{"formula": "anatase TiO2 with 3 Ga_Ti + 1 Ga_i per 12 f.u.", "case": "lowest arrangement found, stress-free, space group P1, the ideal anatase cell's axes a ≤ b", "xc": "DFT (PBEsol)", "remark": "not checked against measurements; includes local shifts around the defects", "mean polar displacement of Ti along a [Å]": 0.005, "mean polar displacement of Ti along b [Å]": 0.014, "mean polar displacement of Ti along c [Å]": 0.024, "ionic polarization from formal charges [μC/cm²]": 10.0}
{"formula": "alpha-quartz SiO2", "case": "B_Si–C_O center, charge 0, C1 symmetry, atom: the defect's B, with 2 O and 1 C as neighbours", "xc": "r2SCAN meta-GGA", "on-site force constant (stiffest axis, with all other atoms held) [eV/Å²]": 50.7, "on-site force constant (middle axis, with all other atoms held) [eV/Å²]": 46.6, "on-site force constant (softest axis, with all other atoms held) [eV/Å²]": 15.5}